Al3N2As [I-4m2, no. 119] by DFT-HSE06 → volume 13.6 Å³ per atom
Hg2Zn3Se4Te [R3m, no. 160] by DFT-PBEsol (remark: without LO-TO splitting) → top optical phonon 225 cm⁻¹
Hf3VCN3 [I4mm, no. 107] by DFT-PBEsol (remark: not the ground state) → density of states within about 0.2 eV of the Fermi level 0.424 states/eV per atom, spin polarisation near the Fermi level 31.19 %, shear modulus (Hill average) 176.8 GPa, Young's modulus (Hill average) 432.5 GPa, elastic constant C11 569.9 GPa, elastic constant C12 101.3 GPa
KVOBr3Cl [P1, no. 1], +0.75% (001) biaxial strain by DFT-r2SCAN → lowest optical phonon at the zone centre (negative if imaginary) 51.16 cm⁻¹
PtAg3 [Pm-3m, no. 221], +1% (111) biaxial strain by DFT-HSE06 (remark: without LO-TO splitting) → top optical phonon 169 cm⁻¹
TiZn3Ga3 [R-3m, no. 166] by DFT-PBEsol → resistivity from phonons at 300 K (in the basal plane) 14.27 μΩ cm, resistivity from phonons at 300 K (along c) 20.78 μΩ cm, electron-phonon coupling constant λ 0.287, electrons' mean free path at 300 K 11.70 nm
Y2Pt3CuAl2 [P3m1, no. 156] by DFT-HSE06 (remark: doubtful: it includes the strain energy of another functional's geometry) → energy of formation -1.15 eV per atom
Ga4AlP2N2Sb [Imm2] by DFT-PBEsol → density of states within about 0.4 eV of the Fermi level 0.091 states/eV per atom, highest zone-centre vibration of the computed cell 644.5 cm⁻¹
NbTaS3Se [P3m1, no. 156] by rVV10 → lowest optical phonon at the zone centre (negative if imaginary) 27.70 cm⁻¹
Ba2SrAs2 [P-3m1, no. 164], ε_biax = +1.5% in the (0001) plane, all other strains zero by DFT-HSE06 → lowest optical phonon at the zone centre (negative if imaginary) 70.46 cm⁻¹
In3AlSbP3 [Pmm2, no. 25], using the In3AlAsP3 cell parameters by MACE-MPA-0 (machine-learned potential) → lowest optical phonon at the zone centre (negative if imaginary) 58.47 cm⁻¹
LaY2Al9 [R-3m, no. 166] by DFT-HSE06 → density of states within about 0.4 eV of the Fermi level 0.410 states/eV per atom